Simulation summary

When the reaction 2 Ni(EtCp)2(g) + SiH3Cl(g) → Ni2Si(s) + 4 cyclo[C(CHCH3)CHCHCHCH](g) + 3 H2(g) + HCl(g) is calculated with rev-vdW-DF2 (remark: this method missed its lab check, putting depositions too far uphill), the electronic energy of reaction is 1.80 eV, the free energy of reaction, ΔG_r, at 200 °C and a partial pressure of 1 bar for each gas is -2.14 eV, the free energy of reaction, ΔG_r, at 300 °C and a partial pressure of 1 bar for each gas is -2.82 eV and the free energy of reaction, ΔG_r, at 400 °C and a partial pressure of 1 bar for each gas is -3.52 eV.

We ran rev-vdW-DF2 on the reaction Ir(hfac)(CO)2* → Ir(hfac)(CO)* + CO* on Ir(111) precovered with 6.2 CH3 per nm² (1.61 nm² cell, hfac: hexafluoroacetylacetonate) (remark: this method missed its lab check on clean surfaces' barriers) and found that its intrinsic activation energy of the surface step, from the adsorbed reactant is 0.28 eV, its apparent activation energy relative to the gas-phase reactant is -1.49 eV and its transition-state destabilization relative to the clean surface, both energies referenced to the gas (positive = less stable) is 1.04 eV.

When N on B's site in BN (F-43m) (charge 0, C3v symmetry, atom: the defect's N, with 3 N as neighbours) is calculated with RPBE at r2SCAN's lattice, the ω_E (stiffest axis, all other atoms clamped) is 973 cm-1.

We ran r2SCAN-D4/SMD//B3LYP-D4 on the aqueous cleavage of the Si-O bond of Si(OH)2F-OSi(OH)3 (a cluster model of SiO2) by water (no further explicit waters, etchant at 1 mol/L, associative path) (remark: this method missed its lab check) and found that its maximum Gibbs energy rise from the reactants or any minimum to a later transition state at 25 °C is 121.7 kJ/mol and its per-bond log10 TST rate (rate in s⁻¹) in water alone at T = 25 °C is -8.5.

When the elementary step SiFI* → SiF* + I* on the Si-terminated ZrSi2(021) surface, axes c < a < b is calculated with rev-vdW-DF2, the d(Si–I) at the transition state for the bond being cleaved is 3.06 Å, the transition-state imaginary-mode wavenumber with immobile slab atoms, sign dropped is 47 cm-1, the net Bader charge on the adsorbate in the activated complex is -0.56 e and the ZPE correction to E_a,fwd is -0.01 eV.

When an In atom (with a share of the trapped electrons; neighbours O at 2.18, 2.23, 2.25, 2.26 and 2.34 Å; nearest metal In at 2.78 Å; 1.97 Å from the defect) at an O vacancy with one H 2.3 Å away (charge -1; as H on metal; the missing O was bonded to 3 In; the metals nearest to the vacant site are In at 1.3 Å, In at 2.0 Å, In at 2.5 Å, In at 3.7 Å and In at 3.8 Å) in amorphous In-Ga oxide (In:Ga = 3:1) is calculated with r2SCAN ΔSCF (remark: not checked against measurements; a learned potential made the glass; the structure isn't a minimum in HSE06; it may ionize in a larger cell; metals trap two of the electrons, and in HSE06 such forms are almost never as stable as charge +1; without the cell's charged background, about 0.2 eV higher per unit of positive charge), the ΔE_B(In 3d) with respect to the pristine-film In average is -0.33 eV.

When silicon- and cerium-codoped HfO2, space group Pbcn (No. 60), cation-site fractions 3.12% Si and 3.12% Ce (stress-free, one quasi-random Hf30SiCeO64 cell) is calculated with HSE06 on r2SCAN+rVV10 geometries (remark: not checked against measurements), the calculated band gap E_g (counting any defect levels) is 4.25 eV.

We ran ωB97M-V/SMD//B3LYP-D4 on the oxidation of the In–Sb bond in the InSb cluster model InCl2(H2O)-SbH2 by Br2 in aqueous solution (3 further explicit waters, etchant at 1 mol/L, multistep oxidation) (remark: this method missed its lab check; no saddle was found, so a constrained structure stands in for it; in ωB97M-V/SMD it lies below a neighboring minimum, so is no barrier from that side; includes the metal's uptake of water; the metal may hold too few waters) and found that its Gibbs energy of TS-1 relative to the free reactants, Sb-Br forms and Br-Br breaks, at 25 °C is 16.8 kJ/mol.

We ran r2SCAN meta-GGA on amorphous Y2Si2O7 with one added Co atom (charge 0, mean over cells' lowest sites) (remark: a learned potential made the glass) and found that its net Bader charge of Co is 0.20 e and its total spin magnetic moment is 1 Bohr magnetons.

When an In atom (neighbours O at 2.03, 2.14, 2.16, 2.23 and 2.24 Å; nearest metal Ga at 2.95 Å; 2.18 Å from the defect) at an O vacancy (charge +2; the missing O was bonded to 2 In and 1 Ga; nearest metals In at 2.2 Å, Ga at 2.8 Å, In at 3.0 Å, Zn at 3.2 Å and Ga at 3.3 Å) in amorphous In-Ga-Zn oxide (In:Ga:Zn = 1:3:2) is calculated with r2SCAN meta-GGA (remark: not checked against measurements; a learned potential made the glass; without the cell's charged background, about 0.2 eV higher per unit of positive charge; with the core hole its sign may differ), the initial-state In 1s core-level shift (CLS) from the mean In binding energy in the defect-free film is 0.78 eV and the initial-state In 1s core-level binding energy shift relative to the same atom in the defect-free structure is 0.86 eV.

When an iridium dopant on a gallium site in GaAs (gallium arsenide) (net spin 0 μB at charge +2 and 1 μB at charge +1) is calculated with r2SCAN meta-GGA (remark: such barriers missed their lab check, and real ones can be far lower), the Marcus barrier for electron capture in charge state +2 is 1.31 eV, the classical barrier to hole trapping by the defect in charge state +1, from configuration-coordinate curves is 0.02 eV and the Marcus barrier for hole capture in charge state +1 is 0.02 eV.

We ran r2SCAN+rVV10//rev-vdW-DF2 on the reaction MoOBr3* → MoBr3* + O* on Si-terminated Mo5Si3(110) (remark: the same calculation in rev-vdW-DF2 missed its lab check) and found that its intrinsic activation energy of the surface step, from the adsorbed reactant is 0.25 eV.